RPBE//rev-vdW-DF2 predicts that the reaction SiHCl3* → SiCl3* + H* on Si-terminated C54-TiSi2(111) precovered with 1.7 C6H6 per nm² (1.82 nm² cell) (remark: any barrier to entering the layer is left out; no saddle, as the path falls straight to the products) has an E_max(proposed path) − E(gas-phase reactant) of 0.41 eV.

RPBE//rev-vdW-DF2 gives the reaction O2* → 2 O* on Al-terminated D023-ZrAl3(110) (remark: it probably has a faster way to split; no saddle, as the path falls straight to the products; a reactant or product has no intact minimum) an E_max(proposed path) − E(gas-phase reactant) of -2.61 eV.

RPBE//rev-vdW-DF2 gives the reaction Al(C2H5)3* → Al(C2H5)2* + C2H5* on Al-terminated RuAl(100) precovered with 2.5 (EtCp) per nm² (1.61 nm² cell) (remark: the barrier may be far too high, as the path may not begin at the reactant's lowest pose; the layer rearranges into a higher form than its reference, and a lower one may exist; the search may have missed a lower arrangement of the layer; any barrier to entering the layer is left out; no saddle, and the path may rise further) an E_max(proposed path) − E(gas-phase reactant) of 2.04 eV.

optB88-vdW//rev-vdW-DF2 predicts that HI dissociation (HI* → H* + I*) on Al/Rh-terminated RhAl(110) carrying 7.9 preadsorbed P per square nanometre (1.01 nm² cell) (remark: the same calculation in rev-vdW-DF2 missed its lab check on clean surfaces' barriers; the layer has a lower arrangement that the search missed; the search may have missed a lower arrangement of the layer; no saddle, as the path falls straight to the products; a reactant or product has no intact minimum) has an E_max(proposed path) − E(gas-phase reactant) of -0.51 eV.

optB88-vdW//rev-vdW-DF2 predicts that Cl loss from adsorbed Al(CH₃)₂Cl to give Al(CH₃)₂* and Cl* on the Al/Ir termination of IrAl(110) after preadsorption of 2.9 PF₃/nm² (1.02 nm² cell) (remark: the same calculation in rev-vdW-DF2 missed its lab check on clean surfaces' barriers; no saddle was found on the path) has an E_max(proposed path) − E(gas-phase reactant) of -1.28 eV.

rev-vdW-DF2 predicts that the elementary step Si₂H₆* → SiH₃SiH₂* + H* on TaSi₂(101̄2) (Si termination) with CH₃O pre-adsorbed at 7.9 per nm² (1.53 nm² cell) (remark: this method missed its lab check on clean surfaces' barriers; the layer has a lower arrangement that the search missed; the surface itself rearranges; counts from the reactant's rearranged layer; the top may be too high, as its layer is in a higher form than the reactant's; the search may have missed a lower arrangement of the layer; may include a further rebuilding of the surface; the barrier may be far too high, as the top wasn't joined to the reactant; any barrier to entering the layer is left out; no saddle, as the path falls straight to the products) has an E_max(proposed path) − E(gas-phase reactant) of 0.38 eV.

optB88-vdW//rev-vdW-DF2 gives the reaction BH3* → BH2* + H* on Ir(111) precovered with 2.5 Me-amd per nm² (1.61 nm² cell, Me-amd: N,N'-dimethylacetamidinate) (remark: the same calculation in rev-vdW-DF2 missed its lab check on clean surfaces' barriers; any barrier to entering the layer is left out; no saddle was found on the path; further bonds break past the saddle; the top lies below the separated reactants or products) an E_max(proposed path) − E(gas-phase reactant) of -2.37 eV.

optB88-vdW//rev-vdW-DF2 predicts that the reaction Br2* → 2 Br* on Al-terminated γ-TiAl(110) (remark: the same calculation in rev-vdW-DF2 missed its lab check; no saddle, as the path falls straight to the products; a reactant or product has no intact minimum) has an E_max(proposed path) − E(gas-phase reactant) of -1.66 eV.

optB88-vdW//rev-vdW-DF2 gives the reaction Cu(P(CH3)3)(acac)* → Cu(P(CH3)3)* + acac* on Al-terminated θ-CuAl2(001) precovered with 2.7 CH3CH(CH2)CH3 per nm² (1.83 nm² cell, acac: acetylacetonate) (remark: the same calculation in rev-vdW-DF2 missed its lab check on clean surfaces' barriers; the layer rearranges into a higher form than its reference, and a lower one may exist; the search may have missed a lower arrangement of the layer; no saddle, as the path falls straight to the products) an E_max(proposed path) − E(gas-phase reactant) of -4.05 eV.

rev-vdW-DF2 gives H₂_ads → 2 H_ads on Ru(0001) (C₂H₅ precoverage = 5.9 nm⁻²) (1.02 nm² cell) (remark: this method missed its lab check on clean surfaces' barriers; any barrier to entering the layer is left out; no saddle, as the path falls straight to the products; the top lies below the separated reactants or products) an E_max(proposed path) − E(gas-phase reactant) of -0.11 eV.

rev-vdW-DF2 gives the reaction MoO2Cl2* → MoOCl2* + O* on Mo(321) precovered with 12.6 NH per nm² (1.11 nm² cell) (remark: this method missed its lab check on clean surfaces' barriers; the barrier may be far too high, as the path may not begin at the reactant's lowest pose; the layer rearranges into a higher form than its reference, and a lower one may exist; the barrier may be far too high, as the top wasn't joined to the reactant; no saddle, as the path falls straight to the products) an E_max(proposed path) − E(gas-phase reactant) of -2.78 eV.

r2SCAN+rVV10//rev-vdW-DF2 gives the reaction HCl* → Cl* + H* on Si-terminated NbSi2(10-12) precovered with 13.7 O per nm² (1.53 nm² cell) (remark: the same calculation in rev-vdW-DF2 missed its lab check on clean surfaces' barriers; the layer has a lower arrangement that the search missed; the surface itself rearranges; counts from the reactant's rearranged layer; the top may be too high, as its layer is in a higher form than the reactant's; may include a further rebuilding of the surface; a lower path, on which other bonds change too, may exist; any barrier to entering the layer is left out; no saddle, as the path falls straight to the products) an E_max(proposed path) − E(gas-phase reactant) of -0.10 eV.

rev-vdW-DF2 predicts that the reaction AlH3(N(CH3)3)* → AlH2(N(CH3)3)* + H* on Al-terminated Al3Ta(110) precovered with 17.9 Ta per nm² (1.4 nm² cell) (remark: this method missed its lab check on clean surfaces' barriers; no saddle, as the path falls straight to the products) has an E_max(proposed path) − E(gas-phase reactant) of -4.06 eV.

rev-vdW-DF2 predicts that the dissociation of adsorbed Co(CO)₄ into adsorbed Co(CO)₃ and CO on the Al/Co-terminated CoAl(110) surface bearing 4.4 CH₃ per nm² (0.91 nm² cell) (remark: this method missed its lab check on clean surfaces' barriers; the layer rearranges into a higher form than its reference, and a lower one may exist; no saddle, and the path may rise further) has an E_max(proposed path) − E(gas-phase reactant) of -3.51 eV.

RPBE//rev-vdW-DF2 gives the dissociation step *RhCl(PF₃)₂ → *RhCl(PF₃) + *PF₃ on Zn/Rh(111) with 15.9 Zn atoms per nm² already on the surface (1.57 nm² cell) (remark: no saddle was found on the path) an E_max(proposed path) − E(gas-phase reactant) of -0.16 eV and a coverage-induced shift of the proposed path's energy maximum (vs. clean surface, gas-phase reference) of 1.24 eV.